DFT results

V2O3 (divanadium trioxide) [C2/m] by HSE06 -> density of states within about 0.2 eV of the Fermi level 0.196 states/eV per atom
Ti2Ru(010) surface [Cmcm], 13.2 Å thick by HSE06 -> density of states within about 0.2 eV of the Fermi level 0.789 states/eV per atom
DyCuAs2 [P4/nmm] by r2SCAN (remark: doubtful) -> density of states within about 0.2 eV of the Fermi level 0.626 states/eV per atom
Sc4S [R-3m], (10-11) surface, 8.8 Å film by r2SCAN+rVV10 (remark: doubtful: the cells may differ in a second way, such as a distortion that only some of them made, so their differences needn't come from the stated change) -> density of states within about 0.2 eV of the Fermi level 1.285 states/eV per atom
Pt2GeSi2 [P21/m] by v2-sregTM -> density of states within about 0.2 eV of the Fermi level 0.313 states/eV per atom
Pt2PdTe6, (11-20) film, about 10 Å thick ({10-10} on the underlying hexagonal axes) by v2-sregTM (remark: doubtful) -> density of states within about 0.2 eV of the Fermi level 0.340 states/eV per atom
Y4CTe2(001) surface [C2/m], 14.6 Å thick by BEEF-vdW -> density of states within about 0.2 eV of the Fermi level 0.666 states/eV per atom
NpOI [P4/nmm], sheet, 2 layers by rVV10+SOC (remark: doubtful) -> density of states within about 0.2 eV of the Fermi level 1.252 states/eV per atom